Q: What does PET-MAD-S 1.6 (machine-learned potential) give for orthorhombic In4B3P7 (space group Imm2)?
A: The lowest optical phonon frequency at Γ (imaginary shown as negative) is 54.64 1/cm.

Task: estimate the r2SCAN+D3(BJ) result for monoclinic C10H10Br4N2Pt (space group C2/m) (under +4.5% shear between [001] and [010]).
Answer: conduction-band effective mass 3.01 m_e